Simulation summary

Q: What does RPBE give for interstitial O in a bcc Mo Σ27 (1 -4 1)/(-11 -4 5) asymmetric GB with 35.4° misorientation (number 64 of 87 candidate sites, most stable first, ranked by a machine-learned force field, solute areal density 0.79 nm⁻²) (remark: not checked against measurements; the solute changed the boundary's structure)?
A: The segregation energy relative to the most stable bulk Mo site (negative = bound) is -1.35 eV.